First-principles data

Crystal & Symmetry & System & Functional & Result \\
\hline
merenskyite (palladium ditelluride) & - & at 3 GPa & PBEsol+SOC & density of states within about 0.2 eV of the Fermi level 0.494 states/eV per atom; mean Fermi velocity 6.327 10⁵ m/s \\
LaMnFeIr$_{2}$As$_{12}$ & P-1, triclinic & - & SevenNet-0 (machine-learned potential) & volume 18.2 Å³ per atom \\
Mg$_{2}$CdZnO$_{4}$ & R-3m, rhombohedral & - & RPBE & bulk modulus 125 GPa \\
nickeline (nickel arsenide) & P6$_{3}$/mmc, hexagonal & - & WC & density of states within about 0.2 eV of the Fermi level 0.555 states/eV per atom; mean Fermi velocity 5.926 10⁵ m/s \\